1. Ca2NiAu3Ga4 (space group P-4m2), +2.4% biaxial strain in the (100) plane: DFT-r2SCAN unit cell dimension c 11.10 angstrom, density ρ 8.525 g/cm³, average nearest-neighbour interatomic distance 2.684 angstrom, minimum distance from Ga to its nearest neighbors 2.479 angstrom, longest Ga–X distance (X = first-shell neighbor) 2.669 angstrom, strain along the (100) plane normal -2.674 %